formula	space group	system	method	remark	result
corundum (Al2O3)	-	La_Al–O_i complex, charge -1, spin 1/2, about C1 symmetry, nucleus: La with 10 O at 2.16 to 2.97 Å, part of the defect, 2.44 Å from the atom with the most spin	HSE06	this charge is never the stable one	Voronoi spin population of the atom 0.004 electrons; local p-channel spin population (PAW-sphere projection) 0.001 electrons; atomic f spin population ρf (PAW sphere) 0.002 electrons
gas-phase ion-pair formation e⁻ + Si(NH2)(OMe)3 → Si(NH2)(OMe)2⁺ + OCH3⁻ + e⁻	-	-	CCSD(T)//ωB97X-D3(BJ)	not checked against measurements	thermodynamic threshold energy at 0 K 9.63 eV
S on Si's site near the interface of pseudomorphic Si0.75Ge0.25 on Si(001)	-	depth in Si0.75Ge0.25 = 3.3 Å, relative to interface 1	TASK	one site in one model; shallow levels aren't counted	preferred charge state in the p-type limit (Fermi level at the Si0.75Ge0.25 VBM) 2 e; stable charge state at the CBM of Si0.75Ge0.25 0.00 e
bulk LaF3	P-3c1	etch reaction LaF3(s) + 2 Htfac(g) → LaF(tfac)2(g) + 2 HF(g) (tfac = trifluoroacetylacetonate)	ωB97M-V//r2SCAN+rVV10	only r2SCAN+rVV10 has a lab check's verdict	overall ΔE per removed atom 3.78 eV
wurtzite Al0.67Sc0.33N with C on 4.17% of the anion sites and O on 4.17% of the anion sites	-	stress-free, one quasi-random Al32Sc16C2N44O2 cell, uniform polarization reversal through the layered hexagonal structure	LDA	not checked against measurements	ferroelectric switching barrier 50.6 meV per formula unit; energy of the switched state relative to the initial state, with the dopant sites unchanged 20.5 meV per formula unit; spontaneous polarisation along c, taken as half the switched charge 100.5 μC cm⁻²
amorphous Ga-Zn-O with Ga:Zn = 5:1	-	O atom (bonded to 3 Ga; 3.20 Å from the defect) at an O vacancy (charge 0; the missing O was bonded to 2 Ga and 1 Zn; nearest metals Ga at 1.4 Å, Ga at 1.6 Å, Zn at 2.3 Å, Ga at 2.8 Å and Ga at 3.2 Å)	HSE06 on r2SCAN geometries	such values missed their lab check; a learned potential made the glass	C_Q (e²qQ/h) of ¹⁷O 5.13 MHz
amorphous In-Ga-O with In:Ga = 1:2	-	O atom (bonded to 1 In and 2 Ga; 3.72 Å from the defect) at interstitial H (charge +1; as a hydroxyl; nearest metals Ga at 2.3 Å, Ga at 2.4 Å, In at 2.8 Å, Ga at 3.0 Å and Ga at 3.0 Å)	HSE06 on r2SCAN geometries	such values missed their lab check; a learned potential made the glass	C_Q (e²qQ/h) of ¹⁷O 5.01 MHz
initially bare NiSi(010), in the setting Pnma, whose b is the shortest axis, after adsorbing 21.3 O per nm²	-	removal of one surface atom as SiO(g), 1.13 nm² cell	RPBE//r2SCAN+rVV10	not checked against measurements; a rebuilt layer, which a real surface needn't reach; an upper bound; the starting surface has a lower form	E_removal (easiest site found, any ligands from the surface) 5.93 eV
rock-salt MgO	-	Al_Mg–Sc_Mg complex, charge +1, spin 1/2, about C2v symmetry, nucleus: O with 5 Mg at 2.03 to 2.12 Å and 1 Sc at 2.20 Å, 2.2 Å from the atom with the most spin, mean of 2 alike	HSE06	-	smallest-magnitude principal value of the ¹⁷O hyperfine tensor -5.13 MHz; intermediate-magnitude principal value of the ¹⁷O hyperfine tensor -5.33 MHz; oxygen-17 hyperfine interaction tensor eigenvalue farthest from zero -19.1 MHz; A_iso^core(¹⁷O) 2.34 MHz
MoN	Pnma	Nb solute, chemical potentials bounded by the elemental phases or spontaneous vacancy formation, competing compounds not considered	optB86b-vdW on r2SCAN geometries	the same calculation in r2SCAN missed its lab check; the perfect host can distort, which makes this less sure; this route is in doubt	Mo-rich equilibrium activation enthalpy of diffusion via V_Mo, with its most stable site as the zero of energy 4.02 eV; equilibrium activation energy for diffusion by the Mo vacancy mechanism, relative to its most stable site (N-rich limit) 2.95 eV
Mo(C6H6)2* → Mo(C6H6)* + C6H6* on Mo(110) precovered with 11.4 O atoms/nm²	-	periodic surface cell of 1.75 square nanometres	r2SCAN+rVV10//rev-vdW-DF2	the same calculation in rev-vdW-DF2 missed its lab check on clean surfaces' barriers; includes a transfer of charge that depends on the cell, and is probably overstated; the layer has a lower arrangement that the search missed; the path may rise further; only an estimate, as no saddle converged	energy barrier for the surface reaction from the adsorbed initial state 0.63 eV
bare tetragonal SrTiO3(001), TiO2-ended	-	ordered monolayer of the sulfonic acid C8H18O3S (R-SO3H → RSO3* + H*, R = octyl, H* on a surface anion), molecules packed at 4.95 per nm², 3 to a cell	rev-vdW-DF2	this kind of calculation missed its lab check; such tilts were far too large	mean tilt angle θ of the tails relative to the surface normal 29.3 degrees
MgZnO2 (Pmc21) with Nb on 6.25% of the Mg sites (1.3×10²¹ cm⁻³)	-	ordered alloy, periodic array of neutral dopants, at the undoped r2SCAN lattice, no spin-orbit coupling	TASK on r2SCAN geometries	not checked against measurements	rms electron–defect scattering matrix element of the dopant multiplied by supercell volume Ω, for q = 0.74 Å⁻¹ at 1.26 eV from the conduction band edge 74 eV Å³
V_Al near the SiO2/Al0.25Ga0.75N interface on the polar faces of Al0.25Ga0.75N	-	5.8 Å from interface 1 toward the Al0.25Ga0.75N bulk, metal-polar (0001) Al0.25Ga0.75N/SiO2 boundary, bonds to 4 N	HISS	one site in one model; a metastable level in HSE06; the defect moves or rebonds away from this site; not converged with the cell's size; an unsure charge correction; the same calculation in HSE06 missed its lab check	ε(+3/+2) − E_VBM, Al0.25Ga0.75N 1.66 eV
C-for-O substitution near the interface of a-SiO2 capping a-InGaZnO4 (model 2)	-	3.4 Å into the a-InGaZnO4 from interface 2	TASK	one site in one model; a metastable level in HSE06; includes a wider rearrangement of the stack; the same calculation in HSE06 missed its lab check	(+3/+2) charge transition level above the VBM of amorphous InGaZnO4 1.37 eV; (0/-1) charge transition level above the VBM of amorphous InGaZnO4 1.24 eV
reaction Rh(C2H4)2(Cp)* → Rh(C2H4)2* + (Cp)* on Rh(211) precovered with 1.7 (Cp) per nm²	-	periodic surface cell of 1.78 square nanometres	harmonic transition-state theory on r2SCAN+rVV10//rev-vdW-DF2	the same calculation in rev-vdW-DF2 missed its lab check on clean surfaces' barriers; the saddle has no imaginary mode on a rigid slab; the search may have missed a lower arrangement of the layer; the saddle is mainly another motion than the bond's breaking; the slab's lower magnetic state isn't used; may be too fast, as any rise to the separated fragments isn't counted	common logarithm of the reaction probability per surface collision from the gas phase at 300 °C, layer blocking not included 0.0
amorphous oxide with a metal composition of In:Ga:Zn = 3:2:1	-	O atom (bonded to 4 In at 2.09 to 2.25 Å), defect-free, melt-quenched sample 6	r2SCAN with semicore states	such values missed their lab check; a learned potential made the glass	C_Q (e²qQ/h) of ¹⁷O -1.60 MHz
FeF3(01-12) at its fivefold site	-	reaction FeCl2* + F* + SiCl4(g) → FeCl3* + SiFCl3(g) at a top Fe atom (originally bonded to 5 F), in-plane supercell area: 1.33 nm2	ωB97M-V//r2SCAN+rVV10	not checked against measurements; a state may be metastable	ligand uptake energy (negative = exothermic) 0.68 eV
vitreous Zn2SiO4	-	reaction Zn-O + HF → Zn-F + H-O of one molecule with one Zn-O bond, d(Zn–O) = 2.05 Å, chosen as typical, attacked ZnO_4 site, leaving O coordinated by 1 Si and 2 Zn (104°, 116° to the bond), molecule beside the bond, unreacted	r2SCAN+rVV10	a learned potential made the glass	Bader charge on the attacked Zn atom 1.36 e; AIM charge on the departing oxygen atom -1.48 e; net atomic charge of the molecule's F from Bader analysis -0.81 e; net atomic charge of the transferred H from Bader analysis 0.74 e
a Si vacancy near the interface of nitrided SiO2 on the polar faces of 4H-SiC	-	5.8 Å into the 4H-SiC from interface 1, the Si face, (0001), of 4H-SiC against nitrided SiO2, at a site bonded to 4 C	HSE06	one site in one model; a metastable level; the defect moves or rebonds away from this site; includes a wider rearrangement of the stack; this method missed its lab check	Fermi level above the 4H-SiC VBM at which charge states +1 and -1 have equal formation energy 2.03 eV
bare Ru(0001)	-	band of the C-H stretch of CH bonded to two C and two Ru (one mode per cell) at the reacting site after the step RuCp2 → Ru(C5H5)* + C5H5*, 1.0 nm² cell	r2SCAN+rVV10	not checked against measurements; the product may have lower forms	infrared intensity I⊥ (per cell, field perpendicular to the surface plane) 0.0 km/mol
β-Si3N4 (10-10) surface without adsorbates	-	Si atom (bonded to 3 C and N) of intact adsorbed SiMe3(NMe2), 0.76 nm⁻² coverage	PBEsol ΔSCF on r2SCAN+rVV10 geometries	its lab check passed, but had no case like this; a bond of the surface opens	Si 2p3/2 binding energy (referenced to the vacuum level of the adsorbate-free surface, calibrated to one measured line) 107.15 eV; Si 2p3/2 chemical shift referenced to the substrate's own Si 2p3/2 line -0.12 eV
a shorted capacitor of tetragonal (P4mm) BaTiO3 (001) on SrO-ended SrRuO3(001) and under Pd(001)	-	17 cation planes thick, ending in TiO2, cubic perovskite SrRuO3 and fcc Pd strained to fit the film, abrupt single-domain model, polarized away from the top interface, reached by spontaneous reversal from the opposite polarity	r2SCAN+rVV10	not checked against measurements; sensitive to spin; a band edge is near the Fermi level in r2SCAN+rVV10, so carriers may spill into the film	out-of-plane electric field Ez inside the film (negative if antiparallel to P) -0.9 MV/cm
chlorine adatom on silver (110)	-	-	transition-state theory on RPBE with r2SCAN+rVV10's prefactor	the same calculation in r2SCAN+rVV10 missed its lab check on barriers	single-path hopping rate in the most favorable direction at 25 °C 8.4e+08 s⁻¹; single-path hopping rate in the most favorable direction at 100 °C 2.6e+09 s⁻¹; single-path hopping rate in the most favorable direction at 250 °C 9.2e+09 s⁻¹
InP	F-43m	Cu on In's site at the In core of the perfect 60° dislocation, Burgers vector 1/2⟨110⟩, line along ⟨110⟩, glide plane (111), core structure: glide set, with a 5/7 ring and a single period, one defect per 16.7 Å of line	r2SCAN	not checked against measurements	0/-2 charge-state transition energy at the dislocation core, referenced to the bulk valence band edge 0.69 eV; bulk defect level (0/-1) above Ev 0.20 eV; bulk defect level (-1/-2) above Ev 0.51 eV
monoclinic ZrO2	P21/c	Nb on Zr's site next to interstitial O, charge -2, spin 1/2, about C1 symmetry, nucleus: Nb with 8 O at 2.04 to 2.39 Å, part of the defect and with the most spin	r2SCAN on HSE06 geometries	transition-metal guests' couplings missed their lab check; the orbital term is left out, and may be large; in a test radical the isotropic part was over 25% off the all-electron value	dipolar ⁹³Nb hyperfine coupling T (A∥ = A_iso + 2T) 87.6 MHz
reaction Ru(C2H5)(C5H5)(CO)2 + TiCl4 → RuCl(C5H5)(CO)2 + Ti(C2H5)Cl3 in the gas phase	-	-	ωB97X-D3(BJ)	-	entropy of activation at 298 K with respect to the free reactants (singlet channel, 1 bar standard state) -176.6 J/(mol K); change in zero-point energy on going from the free reactants to the singlet transition state -2.1 kJ/mol
gaseous SeO2	-	name: selenium dioxide	binary-encounter-Bethe (BEB) theory on G0W0 levels//ωB97X-D3(BJ)	not checked against measurements	total ionization cross section at an incident electron energy of 100 eV 6.40 Å²; total ionization cross section at an incident electron energy of 200 eV 5.37 Å²; total ionization cross section at an incident electron energy of 500 eV 3.29 Å²; total ionization cross section at an incident electron energy of 1000 eV 2.03 Å²
polar orthorhombic (Pca21) ZrO2 with Ba on 6.25% of the cation sites and compensating vacancies on 3.12% of the O sites	-	clamped to the polar phase's (111) plane at +2% biaxial strain, in its own lowest orientation, one quasi-random Zr30Ba2O62 cell	r2SCAN	not checked against measurements; the polar phase is strongly distorted; the best-oriented polar phase is strongly distorted	ΔE relative to the polar Pca2_1 film 0.0 meV per formula unit
Pb2ZrTiO6	R3m	Ru on Zr's site, with the pure elements as reservoirs	rev-vdW-DF2 with HSE06 band edges	not checked against measurements	ΔHf (EF = E_VBM + Eg/2) 7.86 eV; favoured charge state with the Fermi energy at the middle of the band gap 0.00 e
additional C atom in a-Ta50C25N25	-	one cell, highest-energy saddle of the lowest-barrier percolating path, nearby atoms: C 1.33 Å, Ta 1.96 Å, Ta 2.23 Å, Ta 2.34 Å, ZPE omitted	RPBE on rescaled r2SCAN geometries	not checked against measurements; exchange with the host's own atoms wasn't searched, and may be easier; for H in metallic glasses such barriers are mostly above the measured ones; a learned potential made the glass	apparent activation energy of permeation per atom, diamond reference 2.54 eV; activation barrier for diffusion 2.91 eV
bare h-La2O3(0001)	-	O atom (bonded to H and C, and to La of the surface) of intact adsorbed acetic acid, 0.83 nm⁻² coverage	r2SCAN ΔSCF on r2SCAN+rVV10 geometries	not checked against measurements; at best metastable, as a reacted form is lower	initial-state effect on the oxygen 1s binding-energy shift with respect to O bound to H and C in gas-phase AcOH -1.29 eV